Simulation summary

Hg<sub>2</sub>Zn<sub>8</sub>S<sub>2</sub>Te<sub>7</sub>Se (C2, #5) by GGA-PBEsol -> direction-averaged hole mass m<sub>h</sub> (harmonic mean) 0.141 m_e, 50th-percentile optical transition energy 4.012 eV, HgZn<sub>4</sub>SSe<sub>4</sub>–HgZn<sub>4</sub>STe<sub>4</sub> mixing energy (I-4m2 endmembers as reference) 7.613 meV/atom
Mn2RhSe4 (P1), neutral Se vacancy (next to 4 Mn and 1 Rh), 35-atom cell by HSE -> net spin magnetic moment per cell 2.998 Bohr magnetons, maximum spin magnetic moment on a single atom 4.497 Bohr magnetons
YMnCo<sub>4</sub> (F-43m, #216), substitutional Cd impurity at the Mn site (Cd<sub>Mn</sub>), 1/4 substitution by r²SCAN -> DOS within ~0.4 eV of E<sub>F</sub> 0.844 states/eV per atom, spin polarisation of the electronic states near the Fermi level -58.91 %, net spin magnetic moment per cell 36.27 Bohr magnetons, maximum spin magnetic moment on a single atom 3.986 Bohr magnetons
KAg<sub>2</sub>SbSe<sub>4</sub> (I-42m, #121) by r²SCAN+D4 (remark: doubtful: it includes the strain energy of another functional's geometry) -> heat of formation -0.43 eV per atom